Calculated properties

PET-OMAD-S (machine-learned potential) run on ZrGaSn2 (I4/mmm) finished: Hill-averaged shear modulus G_H = 28.98 GPa, isotropic Young's modulus in the Voigt–Reuss–Hill (VRH) scheme = 78.29 GPa, C11 = 127.5 GPa, C12 = 93.41 GPa, C13 = 49.90 GPa, C33 = 146.5 GPa